First-principles data

Q: What does ωB97X-D3(BJ) give for gaseous Mn(OAc)2 (name: bis(acetato)manganese)?
A: The stockholder (Hirshfeld) charge on Mn is 0.57 e, the Hirshfeld charge on each acetato ligand is -0.28 e, the unpaired spin population on manganese from Hirshfeld analysis is 4.69 and the Hirshfeld spin population on each acetato ligand is 0.15.

Task: estimate the PBE0-D3(BJ)//ωB97X-D3(BJ) result for the gas-phase reaction Si(OCH3)3(CH2CH2CH3) + cyclo[CH2SiH2CH2SiH2] → Si(OCH3)2(CH2CH2CH3)(CH2SiH2CH2SiH2OCH3) (second reactant: a molecular model of a carbosilane ring of two Si; surface modeled: a low-k organosilicate) (remark: not checked against measurements).
Answer: H(products) − H(reactants) at 298 K -87.1 kJ mol⁻¹

Task: estimate the r²SCAN+rVV10 result for acetic acid adsorbed on Si(111), with one Cl on each top Si atom (molecular adsorption, coverage 0.87 nm⁻²) (remark: not checked against measurements).
Answer: E_ads (negative for stable adsorption) -0.25 eV

Task: estimate the HSE06 (relaxed in HSE06) result for chlorine interstitial in a-InGaZnO4 (site where the -1 charge state is a chloride anion, Cl coordinated to one In at 2.50 Å and two Ga at 2.58 and 2.68 Å, EF at the conduction band edge, with respect to 1/2 Cl2) (remark: a learned potential made the glass; not checked against measurements; one site in one model; includes a lasting rearrangement of the glass).
Answer: formation energy in charge state -1 -0.66 eV

Q: What does GGA-PBEsol give for the band of the bend of OH bonded to two Al (the 3rd highest in wavenumber of 3 such; one mode per cell) at the reacting site before the step O-H* + SiCl4 → O-SiCl3* + HCl on α-Al2O3(0001) (hydroxylated, bridging OH: 15.3 nm⁻²) (slab model with a cell area of 1.4 nm²) (remark: not checked against measurements; less sure, as it couples to atoms that were held)?
A: The IR intensity per cell with the field normal to the surface is 8.8 km/mol.

Task: estimate the r²SCAN result for a S substitutional on O (SO) in baddeleyite-type hafnia (lowest-energy configuration for each charge state) (remark: not checked against measurements).
Answer: V_rel (q = +2, EF = VBM) 6.3 Å³, defect relaxation volume in charge state +2 at EF = E_CBM 8.0 Å³, sensitivity of the defect formation energy to biaxial tensile strain in the (001) plane, charge state +2, electron chemical potential at the VBM -198 meV/% and dE_f/dε (uniaxial stress ∥ [100], tensile ε > 0, q = +2, EF = E_VBM) -5 meV/%

Task: estimate the r²SCAN+rVV10 result for the reaction Si-O + H2 → Si-H + H-O of one molecule with one Si-O bond in fluorosilicate glass (SiOF) with 7% F (modelled as Si36F8O68) (at one 1.62 Å bond picked as typical, with the attacked Si bonded to 4 O, and the leaving O to 2 Si at an angle of 142° to the bond) (remark: this method missed its lab check on reaction energies; the glass is a bond-switching model).
Answer: free energy change of the reaction at 25 °C with every gaseous species at 1 bar 1.70 eV, free energy change of the reaction at 400 °C with every gaseous species at 1 bar 2.16 eV and free energy change of the reaction at 900 °C with every gaseous species at 1 bar 2.77 eV

Q: What does transition-state theory on HSE06-D3(BJ)//r²SCAN+rVV10 give for methoxo(methyl)bis(methylcyclopentadienyl)hafnium adsorbed on a full inhibitor layer of bis(dimethylamino)dimethylsilane (bound by SiMe2(NMe2)2 + H* → SiC4H12N* + C2H7N; 2.1 per nm²), less one molecule per cell, on amorphous SiO2 with 4.1 OH per nm² (1.45 nm² cell) (remark: not checked against measurements; one patch of a glass that a learned potential made; the reference layer relaxed to a lower form; the slab has a lower form; with estimated vibrations)?
A: The Arrhenius E_des for intact molecular desorption at 250 °C is 0.91 eV, the log10 of the rate coefficient for molecular desorption in s⁻¹ at 150 °C is 7.8, the log10 of the rate coefficient for molecular desorption in s⁻¹ at 250 °C is 10.0 and the log10 of the rate coefficient for molecular desorption in s⁻¹ at 350 °C is 11.3.

Q: What does r²SCAN+rVV10 give for the reaction HfCl4 → HfCl3* + Cl* at a full inhibitor layer of acetylacetone (enol) (bound by Hacac → C5H7O2* + ½ H2; 2.7 per nm²) on pristine W(110) (1.48 nm² periodic slab model) (remark: not checked against measurements; from a constrained structure, not a true saddle; the top may be a constrained point on the way into the layer)?
A: The energy of the transition state with respect to the separated reactants is 0.25 eV and the ETS(inhibited) − ETS(uninhibited), each at its best site is 3.27 eV.

Task: estimate the rev-vdW-DF2//r²SCAN+rVV10 result for EtSH adsorbed on bare bixbyite In2O3(111) (molecular adsorption, coverage 0.56 nm⁻²) (remark: not checked against measurements; at best metastable, as a reacted form is lower in r2SCAN+rVV10).
Answer: E_ads (negative for stable adsorption) -0.87 eV

Q: What does r²SCAN+SOC give for PtCu3 [Pm-3m] (r2SCAN structure)?
A: The ⟨vF⟩ is 7.60 ×10⁵ m/s.

Q: What does r²SCAN+rVV10 give for the reaction [C6H6N]* + Ru(C6H6)(chd) → [C6H6N]Ru(C6H6)* + chd (Ru(C6H6)(chd) = (benzene)(1,3-cyclohexadiene)ruthenium) at a full inhibitor layer of aniline (bound by aniline → C6H6N* + ½ H2; 4.5 per nm²) on clean TiN(100) (1.78 nm² periodic slab model) (remark: not checked against measurements; from a constrained structure, not a true saddle)?
A: The energy of the transition state with respect to the separated reactants is 4.96 eV and the activation barrier relative to the adsorbed state is 5.54 eV.

Q: What does harmonic transition-state theory on rev-vdW-DF2 give for surface decomposition of SiH3CH3* to SiH2CH3* + H* on the Si termination of NiSi2(111) (remark: this method missed its lab check on barriers)?
A: The log10 k_fwd (s⁻¹) at 200 °C is 4.8, the log10 k_fwd (s⁻¹) at 300 °C is 6.0, the log10 k_fwd (s⁻¹) at 400 °C is 6.9, the log10(k_rev/s⁻¹) at 300 °C, per site at unit coverages is 0.4 and the log10 of the reaction probability per incident gas molecule at 300 °C is -6.6.

Q: What does r²SCAN-D4//ωB97X-D3(BJ) give for the gas-phase dissociative electron attachment e⁻ + InMe2(SiH3) → InMe(SiH3)⁻ + CH3 (remark: not checked against measurements)?
A: The thermochemical threshold at 0 K is 0.83 eV.

Task: estimate the HSE06 (relaxed in HSE06) result for F interstitial in amorphous In-Ga-O (In:Ga = 2:1) (site where it relaxes to a fluoride ion in the -1 charge state, F coordinated to Ga (1.98 Å) and In (2.30 Å), Fermi level at the CBM, relative to ½F2) (remark: a learned potential made the glass; not checked against measurements; one site in one model; the glass itself moved as HSE06 relaxed it).
Answer: formation energy in charge state -1 -2.83 eV

Task: estimate the r²SCAN + Boltzmann transport result for L12 Al3Li(111) with 8.1 O atoms per nm², deposited at random and annealed (arithmetic mean, n = 2 samples, simulation cell 111 Å² in area) (remark: this method missed its lab check on pure metals).
Answer: drift-momentum loss fraction 1 − p on electron scattering (specular = 0) 0.879 and thickness-normalised excess resistivity Δρ·d for one surface of a thick film 12.72 μΩ cm nm

Task: estimate the harmonic transition-state theory on RPBE//rev-vdW-DF2 result for decomposition of surface-bound cyclo[C(C(C)(CH3))CHCHC(CH2)CHCH] to adsorbed cyclo[C(C(C)(CH3))CHCHC(CH)CHCH] and adsorbed H over Ru(10-11).
Answer: log10 k_fwd (s⁻¹) at 200 °C 7.9, log10 k_fwd (s⁻¹) at 300 °C 8.8, log10 k_fwd (s⁻¹) at 400 °C 9.4 and log10(k_rev/s⁻¹) at 300 °C, per site at unit coverages 8.2

Q: What does rev-vdW-DF2 give for the reaction MoNCl3* + H* → MoNCl2* + HCl* on Mo/N-terminated β-Mo2N(001) (remark: this method puts whole depositions too far uphill)?
A: The ΔE of reaction with adsorbates at infinite separation is 2.15 eV.

Q: What does r²SCAN give for the P-O pair (PC–OC) in 4H-silicon carbide (4H structure, charge state +1, at the carbon site coordinated by 4 silicon atoms at 1.89 Å) (remark: such values missed their lab check; the frozen core may make Si's shifts 10 to 20% too large)?
A: The Si 2p binding energy shift relative to defect-free bulk in the initial-state approximation (single atom 4.2 Å from the defect centre) is 0.30 eV.

Task: estimate the transition-state theory on rev-vdW-DF2//r²SCAN+rVV10 result for the reaction Mo(CO)6 → MoC6O6(NH2)* (in which the surface's Si-N bond parts, with what it took from the surface in brackets) at a full inhibitor layer of benzotriazole (bound by benzotriazole + NH2* → C6H4N3* + NH3; 3.4 per nm²), less one molecule per cell, on a-Si3N4 slab terminated by NH2 (4.3 nm⁻²) and NH (4.3 nm⁻²) (1.16 nm² supercell, gas pressure 10 Pa) (remark: not checked against measurements; from a constrained structure, not a true saddle; its edge-sharing tetrahedra may be unusually reactive; one patch of a glass that a learned potential made; the slab has a lower form; with estimated vibrations).
Answer: base-10 logarithm of the unimolecular rate constant from the adsorbed state in s⁻¹ at 250 °C -22.6

Q: What does RPBE//rev-vdW-DF2 give for the reaction Ru(dmbd)(CO)2* → Ru(dmbd)(CO)* + CO* on Ru/Si-terminated CsCl-type RuSi(110) (dmbd: 2,3-dimethylbutadiene)?
A: The activation barrier relative to the adsorbed reactant is 0.17 eV.

Task: estimate the ωB97X-D3(BJ) result for gaseous Hf(SiMe3)Cl3⁻ (doublet, anion of: trichloro(trimethylsilyl)hafnium).
Answer: stockholder (Hirshfeld) charge on Hf 0.32 e, Hirshfeld charge on the trimethylsilyl ligand -0.38 e, Hirshfeld q_min(Cl) -0.34 e, maximum Cl partial atomic charge (Hirshfeld) -0.30 e, unpaired spin population on hafnium from Hirshfeld analysis 0.79 and Hirshfeld spin population on the trimethylsilyl ligand 0.10

Task: estimate the r²SCAN result for chlorine substituting for oxygen in amorphous indium zinc oxide with In:Zn = 2:1 (O site, d(O–In) = 2.10, 2.18, 2.26, 2.26 Å in the pristine structure) (remark: a learned potential made the glass; not checked against measurements; one site in one model).
Answer: V_O filling energy per ½Cl2 (charge 0 vacant, +1 occupied, εF at the CBM, negative if energy is released) -3.03 eV and V_O filling energy per ½Cl2 (charge +2 vacant, +1 occupied, εF at the CBM, negative if energy is released) -1.83 eV

Q: What does HSE06 ΔSCF on r²SCAN+rVV10 geometries give for a surface O atom (bonded to H and Zr, and to Si of the adsorbate; donating an H bond to Cl; 0.5 Å above the adsorbate-free surface's top heavy atom) beside reacted SiMe3Cl (split into C3H9Si (on O) and Cl (on Zr)) on (-111)-oriented monoclinic ZrO2 after surface hydroxylation (4.5 × 10¹⁴ OH/cm² in bridging sites) (adsorbed at a surface density of 0.75 × 10¹⁴ per cm²) (remark: its lab check passed, but had no case like this; other products may be lower)?
A: The O 1s binding energy (referenced to the vacuum level of the adsorbate-free surface, calibrated to one measured line) is 537.18 eV and the XPS chemical shift of O 1s from the substrate component is 2.55 eV.

Task: estimate the dielectric-dependent range-separated hybrid r²SCAN result for substitutional defect Sn_W in an unsupported 2H-WSe2 sheet one monolayer thick.
Answer: highest thermodynamically stable charge state 1 e and lowest stable charge state -2 e

Task: estimate the optB88-vdW//r²SCAN+rVV10 result for dicarbonyl(methylcyclopentadienyl)(nitrosyl)molybdenum adsorbed on a full inhibitor layer of acetylacetone (enol) (bound by Hacac → C5H7O2* + ½ H2; 3.3 per nm²), less one molecule per cell, on pristine Mo(110) (1.54 nm² periodic slab model) (remark: not checked against measurements).
Answer: E_ads of the molecule (negative = bound) -0.96 eV

Q: What does r²SCAN give for a free-standing 1.32 nm diameter [100] nanowire of Ta [Im-3m] (25 atoms per repeat) (remark: magnetic here, unlike the bulk, perhaps spuriously; functionals differ widely on its moments)?
A: The electronic density of states at the Fermi energy, N(EF) is 1.12 states/(eV atom).

Q: What does ωB97X-D3(BJ) give for gaseous MoClBr2⁻ (quintet, anion of: dibromochloromolybdenum)?
A: The minimum Hirshfeld spin population on any Br atom is 0.14 and the maximum Hirshfeld spin population on a single Br atom is 0.15.

Q: What does r²SCAN with semicore states give for an O atom (bonded to 1 In and 3 Zn at 1.97 to 2.17 Å) in amorphous In-Ga-Zn oxide (In:Ga:Zn = 1:1:4) (defect-free, quenched sample 2) (remark: such values missed their lab check; a learned potential made the glass)?
A: The oxygen-17 quadrupolar coupling C_Q is -1.24 MHz.

Q: What does LDA on r²SCAN+rVV10 geometries give for a metal-ferroelectric-metal stack of (001)-oriented P4mm PbTiO3 and Pt(001) electrodes at zero bias (17 cation planes thick, ending in TiO2, fcc Pt strained to fit the film, abrupt single-domain model, with Sn in place of all the outermost cations at its top interface) (remark: not checked against measurements; carriers spilled into the film in r2SCAN+rVV10, so barriers and fields reflect a pinned band edge, not the interface)?
A: The difference in average electron barrier height of the two interfaces (polarization up minus down) is 1.06 eV.

Task: estimate the r²SCAN result for an In atom (bonded to 4 O; 3.13 Å from the defect) at interstitial H (charge -1; as H on metal; nearest metals In at 1.8 Å, In at 2.7 Å, In at 2.7 Å, In at 3.1 Å and In at 3.1 Å) in amorphous In-Ga-Zn-O (In:Ga:Zn = 10:1:1) (remark: such values missed their lab check, which had only other elements; a learned potential made the glass; usually not the lowest form at this charge).
Answer: QCC C_Q for In-115 270 MHz and asymmetry parameter of the nuclear quadrupole interaction 0.66

Q: What does rev-vdW-DF2//r²SCAN+rVV10 give for AsH3 adsorbed on bare β-Ga2O3(010) (coverage 0.73 per nm², reacted: split into AsH2 (on Ga) and H (on O), 1 As-H bond opened) (remark: not checked against measurements; the surface is metastable, as it has a lower form; other products may be lower)?
A: The E_ads for reactive adsorption from the gas phase (negative if exothermic) is -2.03 eV.